First-principles data

[Cu(NO3)(H2O)3] species in an aqueous medium, tetrahedral, singlet, ligand bound by 1 O; ligand, in any protonation state: nitrate by B3LYP-D4/C-PCM with no outer waters → highest harmonic wavenumber 3834 cm-1
[Zr(CH3O3S)(OH)3(H2O)2] species in an aqueous medium, distorted octahedral, singlet, ligand bound by 1 sulfuryl O; ligand, in any protonation state: methanesulfonate by B3LYP-D4/C-PCM with no outer waters → highest harmonic wavenumber 3844 cm-1
[TaO(C2H4NO2)(OH)3]⁻ dissolved in water, distorted octahedral, singlet, ligand bound by 1 amine N and 1 carboxyl O; ligand, in any protonation state: glycinate by B3LYP-D4/C-PCM with no outer waters → highest harmonic wavenumber 3818 cm-1
aqueous [Pb(CH2N5)(H2O)4]⁺, roughly square pyramidal, singlet, ligand bound by 1 ring N; ligand, in any protonation state: 5-aminotetrazolate by B3LYP-D4/C-PCM with no outer waters → highest harmonic wavenumber 3830 cm-1
Hf(OH)6²⁻ ion in water solution, octahedral, singlet by B3LYP-D4/C-PCM with no outer waters → highest harmonic wavenumber 3835 cm-1
aqueous [Ni(C6H5O3)(H2O)4]⁺, octahedral, triplet, ligand bound by 1 carbonyl O and 1 phenolic O; ligand, in any protonation state: maltolate by B3LYP-D4/C-PCM with no outer waters → highest harmonic wavenumber 3827 cm-1
[Ta(O2)2(OH)(H2O)3] species in an aqueous medium, distorted dodecahedral, singlet, ligand bound by 4 O; ligand, in any protonation state: peroxide by B3LYP-D4/C-PCM with no outer waters → highest harmonic wavenumber 3822 cm-1
dication [Ga(C6H5O)(H2O)5]²⁺ in water, octahedral, singlet, ligand bound by 1 phenolic O; ligand, in any protonation state: phenolate by B3LYP-D4/C-PCM with no outer waters → highest harmonic wavenumber 3802 cm-1
AsO3(HO2)²⁻ ion in water solution, tetrahedral, singlet, ligand bound by 1 O, protonated at O; ligand, in any protonation state: peroxide by B3LYP-D4/C-PCM with no outer waters → highest harmonic wavenumber 3253 cm-1
[Ni(C2H4NO2)2(H2O)2] species in an aqueous medium, octahedral, triplet, ligand bound by 2 amine N and 2 carboxyl O; ligand, in any protonation state: glycinate by B3LYP-D4/C-PCM with no outer waters → highest harmonic wavenumber 3830 cm-1
[Ce(C3H2O4)(H2O)8]⁺(aq), tricapped trigonal prismatic, doublet, ligand bound by 1 carboxyl O; ligand, in any protonation state: malonate by B3LYP-D4/C-PCM with no outer waters → highest harmonic wavenumber 3839 cm-1
SiO(C2H2O3)(OH)2²⁻ ion in water solution, tetrahedral, singlet, ligand bound by 1 alcohol O; ligand, in any protonation state: glycolate by B3LYP-D4/C-PCM with no outer waters → highest harmonic wavenumber 3822 cm-1
[Cu(C7H5O2)(H2O)5]⁺(aq), octahedral, doublet, ligand bound by 1 carboxyl O; ligand, in any protonation state: benzoate by B3LYP-D4/C-PCM with no outer waters → highest harmonic wavenumber 3843 cm-1
aqueous [Cu(C2H2N3)(H2O)4]⁺, square pyramidal, doublet, ligand bound by 1 ring N; ligand, in any protonation state: 1,2,3-triazole by B3LYP-D4/C-PCM with no outer waters → highest harmonic wavenumber 3836 cm-1
[Mo(OH)5(H2O)]⁻ dissolved in water, distorted octahedral, triplet by B3LYP-D4/C-PCM with no outer waters → highest harmonic wavenumber 3826 cm-1
[CeCl(OH)(H2O)6]⁺(aq), dodecahedral, doublet by B3LYP-D4/C-PCM with no outer waters → highest harmonic wavenumber 3838 cm-1